Computed values

Q: What does DD-PBE0 on HSE06 geometries give for interstitial O in monoclinic ZrO2 [P21/c] (charge -1, spin 1/2, about C1 symmetry, nucleus: Zr with 8 O at 2.08 to 2.33 Å, 2.11 Å from the atom with the most spin) (remark: this charge is never the stable one; the isotropic part lacks core polarization)?
A: The axial ⁹¹Zr hyperfine coupling b (A∥ = a + 2b) is 0.34 MHz.